Formula, Case, Method, Remark, Result
"Ge(001)-(2×1):H surface, apart from the reacting sites", "reaction Cl* + H* → HCl(g) (recombinative desorption) with one atom from each of two neighbouring top atoms that aren't dimerised (GeH-Cl and GeH-H), 2.56 nm² cell", rev-vdW-DF2//r²SCAN+rVV10, not checked against measurements, "ΔE to the non-interacting products (reaction energy) 0.50 eV; ΔE_r to the adsorbed product state, prior to desorption 0.35 eV; energy of desorption of the gaseous product 0.14 eV"
dissociation AlH(Me-amd)* → AlH* + Me-amd* on the Ni(111) surface, "Me-amd: N,N'-dimethylacetamidinate", optB88-vdW//rev-vdW-DF2, this method puts whole depositions too far uphill, Δ_rE for separately adsorbed species 0.29 eV
clean Si(001)-(2×1) surface, "reaction SiH3Cl(g) → SiH2Cl* + H* (dissociative adsorption) at facing atoms of two dimer rows (bare Si and bare Si), 2.36 nm² cell", HSE06-D3(BJ)//r²SCAN+rVV10, not checked against measurements; its electronic state is in doubt, E_rxn of the product vs. separated reactants -1.90 eV
reaction Ru(dmbd)* + O* → Ru* + CH3C(CH2)C(CH2)(CH3)O* on Ru(0001), "dmbd: 2,3-dimethylbutadiene", optB88-vdW//rev-vdW-DF2, this method puts whole depositions too far uphill, Δ_rE for separately adsorbed species 1.30 eV
amorphous HfO2 with 6.7 OH per nm², "reaction APTES → Si(OEt)2(C3H8N)* + OEt* (with further changes of bonds; APTES = (3-aminopropyl)triethoxysilane), 1.19 nm² cell", r²SCAN+rVV10, not checked against measurements; one patch of a glass that a learned potential made; other bonds change too, E(adsorbed products) − E(separated reactants) -2.56 eV
amorphous TiO2 with 4.1 OH per nm², "reaction O-H* + hexyne → O-(hexyne·H)* (hexyne = 3-hexyne), 1.46 nm² cell", optB88-vdW//r²SCAN+rVV10, not checked against measurements; one patch of a glass that a learned potential made, E(adsorbed products) − E(separated reactants) -1.32 eV
dissociation of adsorbed CH3O into adsorbed HCHO and adsorbed H on the Ru/Si-terminated (110) surface of CsCl-type RuSi, -, r²SCAN+rVV10//rev-vdW-DF2, not checked against measurements, Δ_rE for separately adsorbed species 0.56 eV
surface reaction CNH2(ads) → NH2(ads) + C(ads) on carbon-covered Rh(111) (4.0 C atoms/nm²), 1.01 nm² cell, r²SCAN+rVV10//rev-vdW-DF2, not checked against measurements; the slab's lower magnetic state isn't used, Δ_rE for separately adsorbed species 0.82 eV
MoO2Br2* + Al* → MoO2Br* + AlBr* on Mo(110), -, RPBE//rev-vdW-DF2, this method puts whole depositions too far uphill, Δ_rE for separately adsorbed species -0.20 eV
clean (110) facet of W, "reaction [S]* + Ta(NMe2)5 → NMe2* + [S]Ta(NMe2)4* (Ta(NMe2)5 = pentakis(dimethylamido)tantalum) at a full inhibitor layer of butanethiol (bound by BuSH → C4H9* + S* + ½ H2; 2.7 per nm²), less one molecule per cell,, 1.48 nm² cell", optB88-vdW//r²SCAN+rVV10, not checked against measurements; the separated products may be too high, reaction energy from the separated reactants to the separated products 2.39 eV
the reaction Ti(N(CH3)2)2(Cp)* → Ti(N(CH3)2)(Cp)* + N(CH3)2* on Si-terminated C54-TiSi2(111), -, optB88-vdW//rev-vdW-DF2, this method puts whole depositions too far uphill, Δ_rE for separately adsorbed species -0.55 eV
surface step H2* + Cl* → HCl* + H* over Ni/Si-terminated NiSi(111), -, rev-vdW-DF2, not checked against measurements, Δ_rE for separately adsorbed species 0.74 eV
amorphous Si3N4 surface with 4.3 NH2 nm⁻² and 4.3 NH nm⁻², "reaction N-H* + SnCl4 → N-SnCl3* + HCl, 1.16 nm² cell", r²SCAN+rVV10, not checked against measurements; its edge-sharing tetrahedra may be unusually reactive; one patch of a glass that a learned potential made; the slab has a lower form, E(adsorbed products) − E(separated reactants) -0.88 eV; reaction energy from the separated reactants to the separated products -0.47 eV; energy required to desorb the gaseous product 0.41 eV
CH3N(CH3)CH2C* dissociation to CH3N(CH3)CHC* + H* on the NiAl(110) surface exposing both Al and Ni, -, RPBE//rev-vdW-DF2, not checked against measurements, Δ_rE for separately adsorbed species 0.20 eV
reaction AlH2(Me-amd)* → AlH(Me-amd)* + H* on Ir(111), "Me-amd: N,N'-dimethylacetamidinate", optB88-vdW//rev-vdW-DF2, this method puts whole depositions too far uphill; a bond is so stretched that an adsorbate may be little more than its pieces, Δ_rE for separately adsorbed species -0.03 eV
formation of RhCl* and HCl* from RhCl2* and H* on the Si-terminated (011) facet of MnP-type RhSi (b < a < c setting), -, RPBE//rev-vdW-DF2, this method puts whole depositions too far uphill, Δ_rE for separately adsorbed species 0.66 eV